Computed values

* NaBSe2 (I-42d), on the lattice of AgBSe2: PET-OMat-S (machine-learned potential) elastic constant C11 110.5 GPa, elastic constant C12 66.52 GPa, elastic constant C13 53.92 GPa, elastic constant C33 64.05 GPa, elastic constant C44 4.59 GPa
* RbTl2TaSe4 (I-42m): PET-OMat-S (machine-learned potential) elastic constant C11 42.94 GPa, elastic constant C12 6.11 GPa, elastic constant C13 7.29 GPa, elastic constant C33 22.89 GPa, elastic constant C44 1.54 GPa
* GdCuF6 (R-3m): SevenNet-0 (machine-learned potential) elastic constant C11 -189.4 GPa, elastic constant C12 385.7 GPa, elastic constant C13 89.34 GPa, elastic constant C33 201.5 GPa, elastic constant C44 -40.70 GPa
* IrAgCuAl5 (P3m1): MACE-MPA-0 (machine-learned potential) elastic constant C11 176.7 GPa, elastic constant C12 106.9 GPa, elastic constant C13 56.33 GPa, elastic constant C33 184.6 GPa, elastic constant C44 21.32 GPa
* In2BP2As (I-4m2): PET-OMat-S (machine-learned potential) elastic constant C11 106.5 GPa, elastic constant C12 46.09 GPa, elastic constant C13 57.83 GPa, elastic constant C33 125.4 GPa, elastic constant C44 -5.24 GPa
* Cu2Ag (P6_3/mmc): PET-OMAD-S (machine-learned potential) elastic constant C11 150.1 GPa, elastic constant C12 199.5 GPa, elastic constant C13 57.73 GPa, elastic constant C33 287.4 GPa, elastic constant C44 5.46 GPa
* PdCoSn (P4/nmm): MACE-MPA-0 (machine-learned potential) elastic constant C11 87.43 GPa, elastic constant C12 50.22 GPa, elastic constant C13 258.9 GPa, elastic constant C33 -160.2 GPa, elastic constant C44 -70.77 GPa
* Pb3S2Te (P6_3mc): PBEsol (remark: doubtful: the cell is unstable against strain in DFT) elastic constant C11 36.96 GPa, elastic constant C12 39.66 GPa, elastic constant C13 30.83 GPa, elastic constant C33 31.43 GPa, elastic constant C44 4.94 GPa